Computed values

1. orthorhombic molybdenum ferrite (Imma, orthorhombic): r2SCAN max. atomic spin moment m_s 3.840 Bohr magnetons
2. orthorhombic CrBa2O4 (Pnma, orthorhombic): PBE+U max. atomic spin moment m_s 1.950 Bohr magnetons
3. CuIn2Al3O8 (Cm), -0.8% biaxial strain in the (001) plane: PBE max. atomic spin moment m_s 0.080 Bohr magnetons, total energy per atom referenced to zero strain 1.108 meV atom⁻¹, average in-plane stress (tensile positive) -1.937 GPa
4. Mg2FeOF4 (Cmcm): r2SCAN max. atomic spin moment m_s 3.660 Bohr magnetons
5. MgCdCo4O6 (P3m1), +2.25% biaxial strain in the (0001) plane, other dimensions held: PBE max. atomic spin moment m_s 2.559 Bohr magnetons, total energy per atom referenced to zero strain 9.614 meV atom⁻¹, average in-plane stress (tensile positive) 5.372 GPa
6. orthorhombic cobaltous sulfate (Cmcm, orthorhombic): RPBE max. atomic spin moment m_s 2.576 Bohr magnetons [experimental value: ordered moment = 3.3 μB (CrVO4 type, for Co)]
7. orthorhombic AgCuGeO3 (Pmm2, orthorhombic): vdW-DF max. atomic spin moment m_s 0.001 Bohr magnetons
8. monoclinic V3MnAg2O10 (Pm, monoclinic): r2SCAN max. atomic spin moment m_s 3.500 Bohr magnetons
9. Hf9Fe8Ni3 (I4/m): PBE max. atomic spin moment m_s 0.370 Bohr magnetons
10. Ag2CoAlF7 (Imma): PBE+U max. atomic spin moment m_s 2.800 Bohr magnetons
11. monoclinic As2V2O7 (P2_1/c, monoclinic): r2SCAN max. atomic spin moment m_s 2.600 Bohr magnetons
12. LiSr5V4O15 (R-3m): r2SCAN max. atomic spin moment m_s 0.510 Bohr magnetons